{"formula": "Ta→Al substitution (Ta in place of Al) at the Σ3 (112)[1-10] symmetric tilt GB in CsCl-structure NiAl", "case": "A = 0.80 nm² per solute", "xc": "PBEsol", "remark": "not checked against measurements", "segregation energy at the most stable site, relative to a substitutional site in bulk NiAl (negative = favorable segregation) [eV]": -0.06}